First-principles data

ordered Si0.375Ge0.625 in Amm2; PBE0 (remark: doubtful: it includes the strain energy of another functional's geometry); energy of mixing from Si and Ge in the I4/mmm structure: 33.50 meV/atom
BiSb5SeTe8 in Cm; mBEEF (remark: doubtful: it includes the strain energy of another functional's geometry); formation energy: -0.13 eV/atom
YScGe2(010) surface in Pmc2_1, film 11.1 angstroms in thickness; SOGGA; density of states within about 0.2 eV of the Fermi level: 0.750 states/eV per atom
BeAg2GeS4 in I-4, Bi(Ge) center, 1/4 substitution; rev-vdW-DF2; net spin moment of the cell: 0.996 μB; largest spin moment on one atom: 0.115 μB
Fe2CoB2(101) surface in P4/mbm, film 6.3 angstroms in thickness; DFT-r2SCAN; density of states within about 0.2 eV of the Fermi level: 0.591 states/eV per atom; spin polarisation near the Fermi level: -47.34 %; largest spin moment on one atom: 2.860 μB
MnAu2Zn in Fm-3m; DFT-r2SCAN; density of states within about 0.2 eV of the Fermi level: 0.340 states/eV per atom; mean Fermi velocity: 10.49 10⁵ m/s; spin polarisation near the Fermi level: -23.03 %; largest spin moment on one atom: 4.252 μB
Hf2IrAl8 in P4/mmm; DFT-r2SCAN; lattice constant a: 4.146 Å; lattice constant c: 10.74 Å
Hf2Zr2Ti3N7 in R3m, Pb(Ti) center (site 3 of 3), 16.7% Pb-doped; DFT-PBEsol; density of states within about 0.4 eV of the Fermi level: 0.315 states/eV per atom
Y6Bi5Te(010) surface in C2/m, film 13.2 angstroms in thickness; DFT-r2SCAN; mean distance to the nearest neighbour: 3.097 Å; distance between the film's outermost nuclei: 11.56 Å; shortest distance between two atoms: 3.010 Å
Y8CN3 in R-3m, Ta(Y) center (next to 3 N), 1/32 substitution; DFT-PBEsol; substitution energy: 1.37 eV
Li3HTeO4 in P2_1/m; HSE06+D3(BJ); calculated widest gap near the Fermi level: 5.016 eV; calculated gap between filled and empty levels: 5.016 eV
Pd2Cu2Sn in C2/m; DFT-PBEsol; bulk modulus: 158 GPa